Simulation summary

crystal; space group; system; method; remark; surface energy [J/m²]
NiPt3Al6(10-10) surface; P-3m1; no spin; r²SCAN; -; 1.63
Li2Mg2Hg3Al2S9; P1; (010) surface; r²SCAN+rVV10; -; 0.62
Mg23Cd7AuGaO32(010) surface; Cm; -; r²SCAN; -; 1.38
Zr3Ru2OsB3(20-1) surface; P2/m; -; r²SCAN; -; 2.86
Al2W3N6(0001) surface; P63/mcm; -; r²SCAN; may be polar; 3.57
gamma-calcium metaphosphate(001) surface; -; -; r²SCAN; -; 0.53
TaIr3Pd2; P-3m1; (0001) surface; r²SCAN; -; 1.40
Mn4Sn3(100) surface; Pnma; -; r²SCAN; -; 1.03
WB2S4(10-13) surface; P-6m2; -; r²SCAN+rVV10; may be polar; 1.20
CaNbO3; Pnma; (100) surface; r²SCAN; -; 1.43
Bi2TiO5; Cmc21; (010) surface; r²SCAN; -; 0.67
SrBeI4(010) surface; P21/c; -; r²SCAN+rVV10; -; 0.17
Ti4C3Sb2(0001) surface; P-3m1; -; r²SCAN; -; 0.05
Mg3Zn16AlO(OH)20F19(011) surface; P1; -; r²SCAN; perhaps lowered by a distortion; 0.71
LiCa7Cu8O16(112) surface; Cm; -; r²SCAN; -; 1.08
silver orthothiophosphate(010) surface; Pmn21; -; r²SCAN; -; 0.18